First-principles data

| Crystal | Symmetry | Functional | Result |
|---|---|---|---|
| Sc6MgNi2 | Immm | r²SCAN | average atomic basin volume of scandium from Bader analysis 16.7 Å3; average atomic basin volume of magnesium from Bader analysis 30.2 Å3; average atomic basin volume of nickel from Bader analysis 27.9 Å3 |
| Y4SbSe3 | I4/mmm | r2SCAN+rVV10 | average atomic basin volume of yttrium from Bader analysis 16.3 Å3; average atomic basin volume of antimony from Bader analysis 39.0 Å3; average atomic basin volume of selenium from Bader analysis 32.4 Å3 |
| YIr2Al4 | Pnma | r²SCAN | average atomic basin volume of yttrium from Bader analysis 14.8 Å3; average atomic basin volume of iridium from Bader analysis 35.4 Å3; average atomic basin volume of aluminum from Bader analysis 8.5 Å3 |
| Ba2Pd6GeB | R-3m | r²SCAN | average atomic basin volume of barium from Bader analysis 24.1 Å3; average atomic basin volume of palladium from Bader analysis 20.1 Å3; average atomic basin volume of germanium from Bader analysis 18.4 Å3; average atomic basin volume of boron from Bader analysis 7.4 Å3 |
| Ag2PbCdF6 | P21/c | r²SCAN | average atomic basin volume of silver from Bader analysis 19.6 Å3; average atomic basin volume of lead from Bader analysis 20.7 Å3; average atomic basin volume of cadmium from Bader analysis 14.1 Å3; average atomic basin volume of fluorine from Bader analysis 14.2 Å3 |
| TlCoCrF6 | Cm | r2SCAN+U | average atomic basin volume of thallium from Bader analysis 34.0 Å3; average atomic basin volume of cobalt from Bader analysis 9.1 Å3; average atomic basin volume of chromium from Bader analysis 7.4 Å3; average atomic basin volume of fluorine from Bader analysis 14.3 Å3 |
| Rh2GaAl | Pmma | r²SCAN | average atomic basin volume of rhodium from Bader analysis 18.8 Å3; average atomic basin volume of gallium from Bader analysis 10.8 Å3; average atomic basin volume of aluminum from Bader analysis 5.0 Å3 |
| Sc4AsPS2 | P2/m | r²SCAN | average atomic basin volume of scandium from Bader analysis 10.8 Å3; average atomic basin volume of arsenic from Bader analysis 28.3 Å3; average atomic basin volume of phosphorus from Bader analysis 27.0 Å3; average atomic basin volume of sulfur from Bader analysis 25.7 Å3 |